DFT results

| crystal | functional | remark | result |
|---|---|---|---|
| film of tetragonal Nb5Si3(110) on hexagonal MgB2(10-10) | r2SCAN+rVV10 | - | work of separation 4.87 J/m²; shortest distance across 2.11 Å; contact potential -0.71 eV |
| film of tetragonal Zr3GeO8(001) on cubic K2PtCl6(100) | r2SCAN+rVV10 | - | work of separation 0.26 J/m²; shortest distance across 2.72 Å; interface dipole 0.92 eV |
| film of orthorhombic Ni2Si(100) on rhombohedral Al4C3(0001) | r2SCAN+rVV10 | this method failed a lab check: work of separation | work of separation 2.32 J/m² |
| film of hexagonal YB2(10-11) on cubic Nb(110) | r2SCAN+rVV10 | - | work of separation 3.46 J/m²; shortest distance across 2.42 Å; contact potential -1.35 eV |
| film of W(110) [Pm-3n] on trigonal SrSb2O6(10-11) | r2SCAN+rVV10 | this method failed a lab check: work of separation | work of separation 3.89 J/m² |
| film of orthorhombic Zn2SnO4(001) [spinel (100)] on cubic ZnRh2O4(100) | r2SCAN+rVV10 | - | work of separation 1.83 J/m²; shortest distance across 1.87 Å; interface dipole -0.76 eV |
| Rh(111) on rhombohedral MoB2-structured MoB2(10−14) | r2SCAN+rVV10 | this method failed its lab check | work of separation 4.27 J/m²; work of adhesion (at most twice the metal's surface energy) 4.27 J/m²; contact angle 53 degrees |
| R-3m KPrO2(10-14) on Pnma P2O5(100) | r2SCAN+rVV10 | - | work of separation 0.18 J/m²; shortest distance across 2.63 Å; interface dipole -0.14 eV |
| film of orthorhombic Pt3Ge2(101) on hexagonal Sc5Si3(0001) | r2SCAN+rVV10 | - | work of separation 3.59 J/m²; shortest distance across 2.37 Å; contact potential 2.66 eV |
| film of cubic HfW2(111) on hexagonal BeO(0001)A | r2SCAN+rVV10 | this method failed a lab check: work of separation | work of separation 3.16 J/m² |
| film of cubic MgO(100) on monoclinic BaO2H2(001) | r2SCAN+rVV10 | - | work of separation 0.67 J/m²; shortest distance across 2.03 Å; interface dipole 1.09 eV |
| TiAl(101) on bixbyite-structured Sc2O3(110) | r2SCAN+rVV10 | this method failed a lab check: a work of adhesion's change between two substrates | work of separation 1.62 J/m²; work of adhesion (at most twice the metal's surface energy) 1.62 J/m²; contact angle 102 degrees |
| film of tetragonal Mo2B(001) on monoclinic ZnAs2(100) | r2SCAN+rVV10 | this method failed a lab check: work of separation | work of separation 2.52 J/m² |
| Cmc21 Cs2Se3(010) on F-43m GaAs(100) | r2SCAN+rVV10 | - | work of separation 0.51 J/m²; shortest distance across 2.44 Å; interface dipole -2.24 eV |
| film of tetragonal TbVO4(110) on orthorhombic Ca2Si(100) | r2SCAN+rVV10 | - | work of separation 0.89 J/m²; shortest distance across 2.25 Å; interface dipole 2.16 eV |
| film of hexagonal CdS(11-20) on rhombohedral BaSiF6(10-10) | r2SCAN+rVV10 | - | work of separation 0.39 J/m²; shortest distance across 2.52 Å; interface dipole 0.44 eV |
| film of cubic TaC(100) on orthorhombic TlF(001) | r2SCAN+rVV10 | this method failed a lab check: work of separation | work of separation 0.88 J/m² |
| film of cubic CoAl(110) on hexagonal InGaO3(11-20) | r2SCAN+rVV10 | this method failed a lab check: work of separation | work of separation 1.96 J/m² |
| film of cubic ZrMo2(110) on cubic TiN(100) | r2SCAN+rVV10 | - | work of separation 2.97 J/m²; shortest distance across 2.11 Å; contact potential 1.14 eV |
| P6/mmm YSi2(10-10) on I4/mmm WSi2(001) | r2SCAN+rVV10 | - | work of separation 2.35 J/m²; shortest distance across 2.25 Å; contact potential -0.06 eV |
| P-1 In4Sn3O12(100) on F-43m ZnS(110) | r2SCAN+rVV10 | - | work of separation 0.87 J/m²; shortest distance across 1.94 Å; interface dipole -0.57 eV |
| film of tetragonal RbAlF4(001) on rhombohedral MgCN2(01-12) | r2SCAN+rVV10 | - | work of separation 0.17 J/m²; shortest distance across 3.25 Å; interface dipole 0.17 eV |
| film of tetragonal CdSnP2(110) on cubic ZnSe(110) | r2SCAN+rVV10 | - | work of separation 1.30 J/m²; shortest distance across 2.30 Å; interface dipole -0.09 eV |
| film of orthorhombic GeS(001) on monoclinic Mg3P2O8(011) | r2SCAN+rVV10 | - | work of separation 0.19 J/m²; shortest distance across 2.75 Å; interface dipole -0.16 eV |